First-principles data

With r²SCAN, we obtain for a Si dopant on an In site (Si_In) in ordered In0.5Al0.5P in P-4m2 a net atomic charge of Si from Bader analysis, defect charge state +1 of 1.96 e.